DFT results

Q: What does DFT (r2SCAN) give for a vacancy of Zn next to interstitial H in InGaZnO4 in P2/m (with its cations ordered, net spin 1 μB at charge +2 and 0 μB at charge +1) (remark: one charge would lose its carrier to a band; from an extrapolated curve; such values missed their lab check)?
A: The energy released on relaxing charge state +2 from the equilibrium geometry of charge state +1 to its own is 0.62 eV and the HR factor, q = +2, starting at the q = +1 geometry is 20.

Task: estimate the DD-r2SCAN result for an interstitial hydrogen atom (H_i) in orthorhombic HfO2 in Pca21 (spin magnetic moments of 1 and 0 μB in charge states 0 and -1, respectively, metastable in charge state 0) (remark: one charge is never the lowest (negative U); such values missed their lab check).
Answer: energy released on relaxing charge state 0 from the equilibrium geometry of charge state -1 to its own 1.93 eV, HR factor, q = 0, starting at the q = -1 geometry 66, effective vibrational quantum ħΩ at charge 0 along the generalized coordinate Q between charge states 0 and -1 26 meV, energy released on relaxing charge state -1 from the equilibrium geometry of charge state 0 to its own 2.46 eV, HR factor, q = -1, starting at the q = 0 geometry 74 and effective vibrational quantum ħΩ at charge -1 along the generalized coordinate Q between charge states 0 and -1 31 meV

Q: What does DFT (r2SCAN) give for Ir on Si's site in 4H-SiC in P63mc (on the hexagonal site of Si, net spin 2 μB at charge -1 and 3 μB at charge -2) (remark: such values missed their lab check)?
A: The energy released on relaxing charge state -1 from the equilibrium geometry of charge state -2 to its own is 0.26 eV, the HR factor, q = -1, starting at the q = -2 geometry is 3.2, the effective vibrational quantum ħΩ at charge -1 along the generalized coordinate Q between charge states -1 and -2 is 68 meV, the energy released on relaxing charge state -2 from the equilibrium geometry of charge state -1 to its own is 0.26 eV, the HR factor, q = -2, starting at the q = -1 geometry is 3.2 and the effective vibrational quantum ħΩ at charge -2 along the generalized coordinate Q between charge states -1 and -2 is 69 meV.

Task: estimate the HISS result for an interstitial cadmium atom (Cd_i) in Si (total magnetic moment 0 μB for q = +2 and 1 μB for q = +1) (remark: one charge is never the lowest (negative U); such values missed their lab check).
Answer: energy released on relaxing charge state +2 from the equilibrium geometry of charge state +1 to its own 0.01 eV, HR factor, q = +2, starting at the q = +1 geometry 0.34, effective vibrational quantum ħΩ at charge +2 along the generalized coordinate Q between charge states +2 and +1 33 meV, energy released on relaxing charge state +1 from the equilibrium geometry of charge state +2 to its own 0.01 eV, HR factor, q = +1, starting at the q = +2 geometry 0.32 and effective vibrational quantum ħΩ at charge +1 along the generalized coordinate Q between charge states +2 and +1 33 meV

Task: estimate the DFT (r2SCAN) result for copper on the hafnium site (Cu_Hf) in monoclinic HfZrO4 in Pc (spin magnetic moments of 3 and 4 μB in charge states +2 and +1, respectively, metastable in charge state +2) (remark: the same atoms are lower as another defect; may be a broken-symmetry spin state; one charge is never the lowest (negative U); the spin is unsure; one charge would lose its carrier to a band; from an extrapolated curve; such values missed their lab check).
Answer: energy released on relaxing charge state +2 from the equilibrium geometry of charge state +1 to its own 0.38 eV and HR factor, q = +2, starting at the q = +1 geometry 8.4

Task: estimate the HISS result for chromium on the silicon site (Cr_Si) in beta-Si3N4 in P63/m (total magnetic moment 1 μB for q = +1 and 2 μB for q = 0) (remark: such values missed their lab check).
Answer: energy released on relaxing charge state +1 from the equilibrium geometry of charge state 0 to its own 0.70 eV, HR factor, q = +1, starting at the q = 0 geometry 7.8, effective vibrational quantum ħΩ at charge +1 along the generalized coordinate Q between charge states +1 and 0 79 meV, energy released on relaxing charge state 0 from the equilibrium geometry of charge state +1 to its own 0.78 eV, HR factor, q = 0, starting at the q = +1 geometry 8.6 and effective vibrational quantum ħΩ at charge 0 along the generalized coordinate Q between charge states +1 and 0 81 meV

Task: estimate the DD-r2SCAN result for an antimony–vacancy defect pair (Sb_Si–V_Ge) in zincblende SiGe (ordered-alloy cell, N↑ − N↓ equivalent to 0 μB with defect charge -1 and 1 μB with defect charge -2) (remark: it has rearranged away from the named sites; the same atoms are lower as another defect; a lower electronic state was found; such values missed their lab check).
Answer: energy released on relaxing charge state -1 from the equilibrium geometry of charge state -2 to its own 0.02 eV and energy released on relaxing charge state -2 from the equilibrium geometry of charge state -1 to its own 0.26 eV

Q: What does DFT (r2SCAN) give for arsenic on the nitrogen site (As_N) in GaN (total magnetic moment 1 μB for q = +1 and 0 μB for q = 0) (remark: from an extrapolated curve; such values missed their lab check)?
A: The energy released on relaxing charge state +1 from the equilibrium geometry of charge state 0 to its own is 0.26 eV and the HR factor, q = +1, starting at the q = 0 geometry is 5.5.